DFT results

RbBrF (space group I4/mmm); PBEsol; static εr 8.7